First-principles data

yttrium monosulfide (YS) (Fm-3m), fixed ScS cell | DFT-LDA | electronic density of states near the Fermi level (within about 0.2 eV) 0.350 states/eV per atom | average Fermi velocity 10.88 10⁵ m/s
Cu2ThN2 (P-3), 6 GPa | DFT (PBEsol) | calculated smallest valence-to-conduction band gap at the same k-point 0.998 eV
Ti8CN7 (Cmmm), (001) plane strained biaxially by +1% | GFN1-xTB (tight binding) | average volume per atom 9.4 A^3/atom
Tl3NSe3 (R3m) | DFT (PBE) | formation energy per atom 0.11 eV/atom
InGa3P2Sb2 (R3m) | rev-vdW-DF2 | electronic density of states near the Fermi level (within about 0.2 eV) 0.049 states/eV per atom
Fe8Co5Pd3 (Cmm2), (001) plane strained biaxially by -1.5% | EAM (force field) (remark: doubtful: it relaxed to a cell whose proportions differ from the given one's by over 8%) | average volume per atom 11.8 A^3/atom
Cs2CuBiCl6 (P4/mmm) | DFT (PBE) | formation energy per atom -1.29 eV/atom
Sn4Ge4SeTe7 (Cm) | HSE06@PBE | calculated smallest valence-to-conduction band gap at the same k-point 0.614 eV